Crystal	Space group	Case	Theory	Calculated band gap [eV]	experiment
ZnSiO3	Ibam	-	PBE0	6.14	-
InGa3Al4P6As2	Cm	-	HSE06	2.08	-
galena (PbS)	-	(110) slab, 4.2 Å film	HSE06	2.48	bulk PbS (Fm-3m): band gap = 0.41 eV (bulk)
Si3Ge2Sn	Cm	-	HSE03	0.58	-